First-principles data

* tetragonal HfTaN [No. 129], (100) surface, outermost layer HfTaN, subsurface HfTaN: r²SCAN workfunction 3.40 eV
* defect spinel Zn2Ti3O8, dysprosium dopant on a zinc site: HSE06 (remark: further charges may be stable; 4f levels left out) (+1/0) thermodynamic transition level above the valence band edge 4.16 eV, (+1/0) thermodynamic transition level below the conduction band edge 0.26 eV
* orthorhombic Y2MnS4 [No. 36], (010) surface, outermost layer S, subsurface S and Y, from the bulk band edges: r²SCAN electron affinity (EA) 4.69 eV
* Sr3Gd4O9 [R3]: r²SCAN computed smallest direct gap 3.63 eV
* orthorhombic Ga2Al2As2O9 [No. 55], hydrogen interstitial, in the growth that favours it most: r2SCAN with HSE06 band edges energy of defect formation with the Fermi level at the gap centre 0.74 eV
* orthorhombic Ba2CoO4 [No. 62]: r2SCAN+U E_f -2.26 eV atom⁻¹
* monoclinic Ba2Cu2O3 [No. 12], (111) surface, outermost layer O, subsurface Cu: r²SCAN offset of occupied surface levels above the VB edge 0.27 eV, mean tensile surface stress (τ11 + τ22)/2 0.5 N/m
* oldhamite (calcium monosulfide), small electron polaron: r²SCAN (remark: no self-trapped carrier was found) energy gain of the trapped state over the delocalized state 0.00 eV
* CdAlSbTe [R3m], (11-20) surface, ending in CdAlSbTe over CdAlSbTe, from the bulk band edges: r2SCAN+rVV10 VBM depth below vacuum 5.19 eV
* α-germanium, pair made of arsenic on a lattice site and boron on a lattice site: HSE06 Eb (EF at the VBM, positive if bound) 0.23 eV, Eb (EF at midgap, positive if bound) 0.23 eV, Eb (EF at the CBM, positive if bound) 0.23 eV, Eb (neutral defects, positive if bound) 0.98 eV
* rhombohedral BaCaPdGa [No. 160]: r2SCAN+rVV10 magnetization 0.001 T, spin polarization ratio at the Fermi level -27 %
* trigonal CaMg2As2 [No. 164], interstitial arsenic: r2SCAN with HSE06 band edges (remark: further charges may be stable) PL FWHM (300 K, electron capture, initial charge +1) 0.34 eV
* graphite (carbon) [No. 194], dilute nitrogen on a lattice site: r2SCAN+rVV10 dissolution energy from the elemental solute 0.82 eV, solution energy at the solubility limit 0.82 eV, volume change -1.8 Å³ per solute atom, strongest solute–vacancy binding energy among neighboring sites 3.02 eV
* β-trisilicon tetranitride, diffusion of interstitial argon, net charge 0: RPA+ on HSE06's orbitals (remark: this method missed its lab check) activation energy for migration along [0 0 1] 0.05 eV
* rock-salt magnesium monoxide, oxygen vacancy (V_O) diffusion, doubly positive: HSE06 (remark: not checked against measurements) Em (shortest jump, 2.97 Å) 2.14 eV
* HfS2 [P63/mmc], Zr on Hf's site, in the growth that favours it most: r2SCAN+rVV10 with HSE06 band edges energy of formation for net charge 0 with the electron chemical potential at the VBM 0.27 eV